Boltzmann equation in PET-MAD, on a structure that the potential relaxed and DFT didn't predicts that Chevrel-phase Mo3Te4 (temperature: 300) has an average phonon broadening relative to mode frequency at room temperature from the BTE with a machine-learning force field of 1.82 %, a relative coherence contribution to the lattice thermal conductivity at room temperature (BTE, machine-learned potential) of 2.98 %, a proportion of heat-carrying phonon scattering due to 4-phonon interactions at room temperature (Peierls-Boltzmann equation, machine-learning force field) of 10.8 % and a phonon mean free path at which the normalized cumulative κL reaches 0.5 (BTE with an MLFF, T = 300 K) of 66.6 nm.

Boltzmann equation in PET-OMat, on a structure that the potential relaxed and DFT didn't predicts that InY3 in P63/mmc (temperature: 300) has an average phonon broadening relative to mode frequency at room temperature from the BTE with a machine-learning force field of 4.29 %, a relative coherence contribution to the lattice thermal conductivity at room temperature (BTE, machine-learned potential) of 12.87 %, a proportion of heat-carrying phonon scattering due to 4-phonon interactions at room temperature (Peierls-Boltzmann equation, machine-learning force field) of 9.8 % and a phonon mean free path at which the normalized cumulative κL reaches 0.5 (BTE with an MLFF, T = 300 K) of 5.0 nm.